Computed values

Q: What does r²SCAN+rVV10 give for an O atom (in CO; bonded to C; accepting an H bond from N) of reacted CO (turned into CH2NO (with NH2 from the slab, on Si)) on NH$_{2}$-, OH- and NH-terminated amorphous Si$_{2}$N$_{2}$O (1.7, 3.4 and 3.4 per nm², respectively) (coverage 0.85 × 10¹⁴ cm⁻²) (remark: one small patch, and a learned potential made the glass; the surface is metastable, as it has a lower form; other products may be lower)?
A: The bond length O-C is 1.23 Å, the hydrogen-bond length from H to its acceptor (accepted from N) is 2.17 Å and the height above the adsorbate-free surface's top heavy atom is 0.9 Å.

Q: What does r²SCAN+rVV10 give for an O atom (bonded to C; one of 3 alike) of intact adsorbed W(CO)6 on bare Co(0001) (coverage 1.19 per nm²) (remark: at best metastable, as a reacted form is lower)?
A: The bond length O-C is 1.14 Å and the height above the adsorbate-free surface's top heavy atom is 4.3 Å.

Task: estimate the r²SCAN+rVV10 result for an O atom (bonded to C, and to Al of the surface) of intact adsorbed acetylacetone (enol) on clean a-Al$_{2}$O$_{3}$ slab (coverage 0.90 × 10¹⁴ cm⁻²) (remark: one small patch, and a learned potential made the glass; at best metastable, as a reacted form is lower).
Answer: bond length O-C 1.32 Å, bond length O-Al (to the surface) 1.75 Å and height above the adsorbate-free surface's top heavy atom 1.5 Å

Task: estimate the r²SCAN+rVV10 result for an O atom (in C4H10AlO; bonded to C and Al) of the adsorbed product of the step O-H* + AlMe2(OiPr) → O-AlMe(OiPr)* + CH4 on Ge(100)-(2×1) with every dimer capped by one OH and one H, the OH groups aligned on one side of the row (coverage 0.78 × 10¹⁴ cm⁻²) (remark: the product may have lower forms).
Answer: bond length O-C 1.41 Å, bond length O-Al 1.73 Å and height above the adsorbate-free surface's top heavy atom 0.8 Å

Task: estimate the r²SCAN+rVV10 result for an O atom (in CO2; bonded to C, and to Si of the surface) of reacted CO2 (inserted into a surface Si-Si bond) on Si(100)-(2×1) with every dimer capped by one NH$_{2}$ and one H, the NH$_{2}$ groups aligned on one side of the row (coverage 0.85 × 10¹⁴ cm⁻²) (remark: other products may be lower).
Answer: bond length O-C 1.35 Å, bond length O-Si (to the surface) 1.69 Å and height above the adsorbate-free surface's top heavy atom -0.4 Å

Task: estimate the r²SCAN+rVV10 result for an O atom (bonded to C, and to Ti of the surface; accepting an H bond from O) of intact adsorbed hexafluoroacetylacetone (enol) on fully NH-covered TiN(111), with NH on the N sites that continue the bulk lattice (coverage 1.08 × 10¹⁴ cm⁻²) (remark: an idealized termination; a bond of the surface opens).
Answer: bond length O-C 1.39 Å, bond length O-Ti (to the surface) 1.91 Å, hydrogen-bond length from H to its acceptor (accepted from O) 1.76 Å and height above the adsorbate-free surface's top heavy atom 2.5 Å

Q: What does r²SCAN+rVV10 give for an O atom (in C2H3O2; bonded to C; accepting an H bond from O) of reacted acetic acid (split into C2H3O2 (on Ta) and H (on O)) on amorphous Ta$_{2}$O$_{5}$ with 4.7 OH groups/nm² (coverage 0.79 × 10¹⁴ cm⁻²) (remark: one small patch, and a learned potential made the glass; the surface is metastable, as it has a lower form; other products may be lower)?
A: The bond length O-C is 1.23 Å, the hydrogen-bond length from H to its acceptor (accepted from O) is 1.51 Å and the height above the adsorbate-free surface's top heavy atom is -0.9 Å.

Task: estimate the r²SCAN+rVV10 result for an O atom (bonded to C, and to Hf of the surface; one of 2 alike) of intact adsorbed Cr(CO)6 on hydroxylated m-HfO$_{2}$($\bar{1}$11) with terminal and bridging OH coverages of 2.3 and 2.3 nm⁻² (coverage 0.76 × 10¹⁴ cm⁻²) (remark: a bond of the surface opens).
Answer: bond length O-C 1.17 Å, bond length O-Hf (to the surface) 2.58 Å and height above the adsorbate-free surface's top heavy atom 0.6 Å